Calculated properties

| Compound | Space group | System | Functional | Remark | Electron affinity (EA) [eV] |
|---|---|---|---|---|---|
| AlGaNAs | No. 156 | (11-20) surface, 3.6 Å thick | r2SCAN | - | 3.12 |
| TiAsI | No. 156 | ultrathin sheet, 2L | r2SCAN | doubtful | 5.60 |
| Janus SnSSe | No. 156 | ultrathin sheet, 1-layer slab | HSE06@PBE | doubtful | 4.85 |
| Hg2SeTe | Pmc21 | (110) surface, 7.8 Å film | LDA | - | 4.72 |